Simulation summary

| formula | system | functional | remark | thermochemical threshold at 0 K [eV] |
|---|---|---|---|---|
| gas-phase dissociative electron attachment e⁻ + BCl3(py) → BCl2(py)⁻ + Cl | py: pyridine | PBE0-D3(BJ)//ωB97X-D3(BJ) | not checked against measurements | 2.82 |
| e + GaFBr → Br + GaF+ + 2e (dissociative ionization, gas phase) | - | PBE0-D3(BJ)//ωB97X-D3(BJ) | not checked against measurements | 11.94 |
| gas-phase DEA reaction RhBr2 + e⁻ → RhBr⁻ + Br | - | CCSD(T)//ωB97X-D3(BJ) | not checked against measurements; spin-contaminated | 0.93 |
| the gas-phase dissociative ionization e⁻ + BHMe → BMe + H⁺ + 2 e⁻ | - | CCSD(T)//ωB97X-D3(BJ) | not checked against measurements | 16.64 |
| electron-induced dipolar dissociation of gaseous SiH2Br2 into H⁻ and SiHBr2⁺ | - | r2SCAN-D4//ωB97X-D3(BJ) | not checked against measurements | 10.66 |
| electron-impact polar dissociation of Cu(C2H4) gas to Cu⁻ + C2H4⁺ | - | CCSD(T)//ωB97X-D3(BJ) | not checked against measurements | 9.51 |
| gas-phase ion-pair formation e⁻ + c-C5F10 → C5F9⁺ (SMILES F[C]1C(F)(F)C(F)(F)C(F)(F)C1(F)F) + F⁻ + e⁻ | parent molecule: decafluorocyclopentane | r2SCAN-D4//ωB97X-D3(BJ) | not checked against measurements | 11.42 |
| gas-phase dissociative electron attachment e⁻ + Co(tBu-dad) → Co + tBu-dad⁻ | tBu-dad: 1,4-di-tert-butyl-1,4-diazabutadiene | r2SCAN-D4//ωB97X-D3(BJ) | not checked against measurements; a ground state's spin is unsure | 1.92 |
| gas-phase DEA reaction BH(PH3) + e⁻ → B(PH3)⁻ + H | - | PBE0-D3(BJ)//ωB97X-D3(BJ) | not checked against measurements | 3.16 |
| gas-phase dissociative ionization e⁻ + SnH2Me → SnHMe + H⁺ + 2 e⁻ | - | r2SCAN-D4//ωB97X-D3(BJ) | not checked against measurements | 15.72 |
| gas-phase dissociative electron attachment e⁻ + PtCp(OH) → PtCp⁻ + OH | - | PBE0-D3(BJ)//ωB97X-D3(BJ) | not checked against measurements | 2.28 |
| production of OH⁻ plus Sb(OH) by dissociative attachment of a free electron to vapor-phase Sb(OH)2 | - | PBE0-D3(BJ)//ωB97X-D3(BJ) | not checked against measurements | 1.73 |
| the gas-phase dissociative electron attachment e⁻ + IrO2F → IrOF + O⁻ | - | B2GP-PLYP-D3(BJ)//ωB97X-D3(BJ) | not checked against measurements | 3.18 |
| the gas-phase ion-pair formation e⁻ + C2H5I → CH2ICH2⁺ (rearranged) + H⁻ + e⁻ | parent molecule: iodoethane | r2SCAN-D4//ωB97X-D3(BJ) | not checked against measurements | 10.65 |
| electron-impact dissociative attachment of CBrI3 gas forming CBrI2 and I⁻ | - | PBE0-D3(BJ)//ωB97X-D3(BJ) | not checked against measurements | -1.45 |
| gas-phase ion-pair formation e⁻ + Ta(O)Me2 → Ta(O)Me⁺ + CH3⁻ + e⁻ | - | ωB97M-V//ωB97X-D3(BJ) | not checked against measurements | 10.68 |
| the gas-phase ion-pair formation e⁻ + Si(CH2Ph)Cl3 → SiCl3⁻ + CH2Ph⁺ + e⁻ | - | r2SCAN-D4//ωB97X-D3(BJ) | not checked against measurements | 7.75 |
| gas-phase reaction e + RhBr(CO)2 → CO⁺ + RhBr(CO) + 2e | - | B2GP-PLYP-D3(BJ)//ωB97X-D3(BJ) | not checked against measurements | 16.16 |
| gas-phase dissociative ionization e⁻ + Si(nBu)Cl2 → SiCl2 + nBu⁺ (rearranged) + 2 e⁻ | - | ωB97M-V//ωB97X-D3(BJ) | not checked against measurements | 8.74 |
| electron-capture-induced dissociation of vapor-phase Mo(CO) into CO and Mo⁻ | - | r2SCAN-D4//ωB97X-D3(BJ) | not checked against measurements | 0.32 |
| the gas-phase dissociative electron attachment e⁻ + CuH(hfac) → CuH + hfac⁻ | hfac: hexafluoroacetylacetonato | r2SCAN-D4//ωB97X-D3(BJ) | not checked against measurements | -0.89 |
| gas-phase dissociative electron attachment e⁻ + NbO(OMe) → NbO⁻ + OCH3 | - | B2GP-PLYP-D3(BJ)//ωB97X-D3(BJ) | not checked against measurements; spin-contaminated | 3.24 |
| electron-impact dissociative attachment of Mo(O)H2 gas forming Mo(O)H and H⁻ | - | PBE0-D3(BJ)//ωB97X-D3(BJ) | not checked against measurements | 2.26 |
| gas-phase DEA reaction CF3SO3H + e⁻ → CF2SO2OH⁻ + F | parent molecule: trifluoromethanesulfonic acid | PBE0-D3(BJ)//ωB97X-D3(BJ) | not checked against measurements | 2.71 |